We ran rev-vdW-DF2 on Al/Sc-terminated Al3Sc(111) with adsorbed CH3I and found that its d(I_ads–Sc_surf), shortest is 2.95 Å, its r(C–H) within the adsorbate is 1.09 Å and its r(C–I) within the adsorbate is 2.19 Å.